r²SCAN with the gap of G0W0 from r²SCAN, with independent particles run on Ba5Nb4O15 [P-3m1], gap: G0W0, wavelength: 193, period: 100, width: 30, height: 150 finished: film's refractive index n at 193 nm = 2.73, film's extinction coefficient k at 193 nm = 0.91
PBEsol, with independent particles run on ReB3 [P-6m2], gap: HSE06, wavelength: 193, period: 100, width: 30, height: 150 finished: film's refractive index n at 193 nm = 2.32, film's extinction coefficient k at 193 nm = 1.65